Simulation summary

B1 Bi1 Sc3 (No. 221) was studied in DFT (r2SCAN), where its shear modulus equals 67.1 GPa, its Young's modulus equals 158 GPa, its Poisson ratio equals 0.18, its density equals 5.77 g/cm³, its hydrostatic bulk modulus equals 82.4 GPa and its universal anisotropy index equals 0.11.
Within r2SCAN+rVV10, Li1 Na2 P1 Se4 (No. 82) is found to have a volume of 24.2 Å³ per atom.
Ag1 In1 Pd3 Sr1 (No. 187) was studied in DFT (r2SCAN), where its width of hyperbolic range equals 0.00 eV and its mean interband ε2 from 800 to 2500 nm equals 22.
Within DFT (r2SCAN), Ga1 Ho1 (No. 63) is found to have a permittivity at 633 nm (ε1) of 2.5 and a permittivity at 633 nm (ε2) of 15.